r2SCAN shifted to the HSE06 gap run on CuFeIO6 (Pc) finished: refractive index at 589 nm nearly normal to the bc plane = 2.49, b-axis refractive index at 589 nm = 2.51, n at 589 nm along the indicatrix axis 9° from the crystallographic c axis = 2.52
r2SCAN shifted to the HSE06 gap run on YAlTeO6 (No. 163) finished: n(E ⊥ c) at 589 nm = 1.86, index of refraction for c-polarized light (589 nm) = 1.82
r2SCAN+rVV10 shifted to the HSE06 gap run on C7H10O5 (No. 4) finished: n at 589 nm along the indicatrix axis 47° from the crystallographic c axis = 1.59, b-axis refractive index at 589 nm = 1.62, refractive index n at 19° from [100] (λ = 589 nm) = 1.62
r2SCAN shifted to the HSE06 gap run on Ba3CrN4 (No. 61) finished: na(589 nm) = 2.72, b-axis refractive index at 589 nm = 2.72, index of refraction for c-polarized light (589 nm) = 2.76
r2SCAN+U shifted to the HSE06 gap run on CaCoCmO4 (No. 107) finished: n(E ⊥ c) at 589 nm = 2.34, index of refraction for c-polarized light (589 nm) = 2.38
r2SCAN shifted to the HSE06 gap run on ilmenite-type sodium bismuthate(V) finished: n(E ⊥ c) at 589 nm = 2.15, index of refraction for c-polarized light (589 nm) = 2.04
r2SCAN shifted to the HSE06 gap + spin-orbit coupling run on K4TlCl5 (No. 87) finished: n(E ⊥ c) at 589 nm = 1.70, index of refraction for c-polarized light (589 nm) = 1.74
r2SCAN+rVV10 shifted to the HSE06 gap run on ordered TlI0.25Cl0.75 (No. 65) finished: na(589 nm) = 2.31, b-axis refractive index at 589 nm = 2.30, index of refraction for c-polarized light (589 nm) = 2.31